Computed values

Crystal & Case & Theory & Remark & Result \\
\hline
substitutional Ti_Hf defect at the (010) 180° domain wall of Pca2_1 Hf$_{0.5}$Zr$_{0.5}$O$_2$ & Pbca-type DW (tetragonal-mode reversal, no polar-layer shift), alternating (001) cation planes, charge state 0, defect site (0, 0, 0) of the nonpolar parent, 53 Å² of DW per defect & r2SCAN+rVV10 & - & shortest Ti bond length at the most stable site at the domain wall 1.88 Å; net Bader charge of Ti at its preferred position at the wall 2.36 e; shortest bond length of Ti in the energetically favoured domain 1.87 Å; Bader atomic charge of Ti in the domain where it is most stable 2.36 e \\
Tl interstitial in hydrogenated amorphous silicon carbonitride (a-SiCN:H, 39 at.% H) & E$_F$ at midgap & DD-PBE0 on r2SCAN geometries & not checked against measurements; the glass is a bond-switching model & equilibrium charge state 1 e \\